clean C54-TiSi2(001), Br atom (bonded to H, and to Ti of the surface) of intact adsorbed HBr, coverage 0.64 per nm²
functional: r2SCAN+rVV10
remark: the thin slab distorts; the surface is metastable, as it has a lower form; at best metastable, as a reacted form is lower
bond distance R(Br–H): 1.44 Å
Br–Ti(surf) bond length: 2.76 Å
vertical position with respect to the top non-H surface atom prior to adsorption: 2.7 Å